Calculated properties

With GGA-PBEsol, we obtain for ε1-Cu3Ge (Pmmn) (r2SCAN structure, axes a < c < b) a product ρλ of resistivity and mean free path (constant mean free path, along a) of 8.55 ×10⁻¹⁶ Ω m², a product ρλ of resistivity and mean free path (constant mean free path, along b) of 9.19 ×10⁻¹⁶ Ω m², a product ρλ of resistivity and mean free path (constant mean free path, along c) of 11.5 ×10⁻¹⁶ Ω m² and a product ρλ of resistivity and mean free path (constant mean free path, from the conductivity's mean over directions) of 9.59 ×10⁻¹⁶ Ω m².
With RPBE//r²SCAN+rVV10, we obtain for the reaction O-H* + HfCl4 → O-HfCl3* + HCl (first ligand exchange) on AlN(10-10) with adsorbed OH (one per top Al) and H (one per top N) (0.93 nm² cell) (remark: r2SCAN+rVV10 missed its lab check on barriers; a lower path may exist; other bonds change too) an overall barrier (largest rise from any state to a later one, desorption included) of 0.98 eV.
Calculations on a substrate-free ZrO2 film with a thickness of 5 cation layers, cut parallel to the (111) plane of the polar Pca21 crystal (polar axis c, with 1 × (F⁻ added on the positive face and H⁺ added on the negative face) per 46 Å² cell) with LDA on r²SCAN+rVV10 geometries (remark: not checked against measurements; sensitive to the arrangement of H) yield a vacuum level at the polarization's positive face minus that at its negative face of 1.10 eV.
Calculations on a single O atom inserted into amorphous Ta75Si25 (in one cell, at the most stable site, with nearby atoms Ta 2.11, Ta 2.11, Ta 2.14, Ta 2.16, Ta 2.16 Å away, without zero-point energy) with RPBE on rescaled r²SCAN geometries (remark: not checked against measurements; the glass itself settled at a site, which makes this unsure; a learned potential made the glass) yield a solution energy at the most stable site (per atom, from triplet O2 gas) of -3.33 eV.
With ωB97M-V/SMD//B3LYP-D4 with no outer waters, we obtain for the aqueous half-reaction [RuO4]⁻ + H2O + H⁺ + e⁻ ⇌ [RuO3(OH)(H2O)]⁻ (remark: this method missed its lab check; the method's mean absolute error on like measurements is 0.49 V) a standard reduction potential vs SHE of 1.25 V.
Calculations on polar orthorhombic (Pca21) HfO2 with Mo on 6.25% of the cation sites and compensating vacancies on 3.12% of the cation sites (stress-free, one quasi-random Hf29Mo2O64 cell, single domain, axis 1 the long one and 3 along the polarization as counted from fluorite) with HSE (remark: not checked against measurements) yield a piezoelectric constant e33 of -1.90 C/m², a piezoelectric constant e31 of -3.39 C/m², a piezoelectric constant e32 of -2.29 C/m², a piezoelectric constant e15 of -0.52 C/m² and a piezoelectric constant e24 of 0.29 C/m².
With rev-vdW-DF2//r²SCAN+rVV10, we obtain for the reaction Zr* + THF(g) → Zr(THF)* at a top Zr atom (originally bonded to 6 F) on (100) surface of β-ZrF4 (1.54 nm² cell) (remark: not checked against measurements) a reaction energy of the ligand's uptake of -1.38 eV.
With transition-state theory on r²SCAN+rVV10, we obtain for triethylaluminium adsorbed on a full inhibitor layer of aniline (bound by aniline → C6H6N* + ½ H2; 2.0 per nm²), less one molecule per cell, on bare W(110) (1.48 nm² cell) (remark: not checked against measurements; with estimated vibrations) a Arrhenius activation energy of molecular desorption (250 °C) of 2.59 eV, a log10 of the prefactor of molecular desorption in s⁻¹ (250 °C) of 20.4, a log10 of the rate constant of molecular desorption in s⁻¹ (150 °C) of -10.4, a log10 of the rate constant of molecular desorption in s⁻¹ (250 °C) of -4.5 and a log10 of the rate constant of molecular desorption in s⁻¹ (350 °C) of -0.5.
With LAK on r²SCAN geometries, we obtain for an O atom (bonded to 2 Ga and 1 Zn at 1.85 to 1.89 Å) in amorphous In-Ga-Zn oxide (In:Ga:Zn = 4:2:3) (defect-free, quenched sample 6) (remark: such values missed their lab check; a learned potential made the glass) a quadrupole coupling C_Q of ¹⁷O of 4.43 MHz.
Calculations on *CH3OH → *CH2OH + *H on theta-CuAl2(001) (Al-terminated) with RPBE//rev-vdW-DF2 (remark: not checked against measurements) yield a reaction energy (each species adsorbed separately) of 0.38 eV.
With r²SCAN, we obtain for interstitial Cl in anatase TiO2 (I41/amd) (in the lowest form on its migration path) (remark: a rival form or path lies close; not checked against measurements) a relaxation volume (charge -1, Fermi level at the valence band top) of 17.0 Å³ and a relaxation volume (charge -1, Fermi level at the conduction band bottom) of 17.6 Å³.
Calculations on Cr_Li in ferroelectric LN with r²SCAN (remark: this charge state isn't settled) yield a distance from the Cr atom to its nearest neighbour, O (charge +1) of 2.00 Å and a displacement of the Cr atom from the lattice site (charge +1) of 0.27 Å.